Simulation summary

Task: estimate the r2SCAN result for the (As_Si + C_Si) complex in Si.
Answer: transition level ε(1+/0) measured from the VBM 0.30 eV and transition level ε(0/1-) measured from the VBM 0.65 eV

Task: estimate the DD-RSH-CAM result for interstitial In in InBr3 [R-3] (remark: further charges may be stable).
Answer: transition level ε(3+/1+) measured from the VBM 2.55 eV, transition level ε(3+/1+) measured down from the CBM 2.54 eV, transition level ε(1+/1-) measured from the VBM 4.10 eV and transition level ε(1+/1-) measured down from the CBM 0.99 eV

Q: What does r2SCAN with HSE06 band edges give for Sb_Ba in BaSbO(BO3) [Pnma]?
A: The transition level ε(1+/3-) measured from the VBM is 2.99 eV and the transition level ε(1+/3-) measured down from the CBM is 1.85 eV.

Task: estimate the HSE06 result for Hg_In in Cu2HgIn2S5 [Cm] (site 2a: 0.79 0 0.81).
Answer: transition level ε(0/1-) measured from the VBM 0.03 eV and transition level ε(0/1-) measured down from the CBM 0.72 eV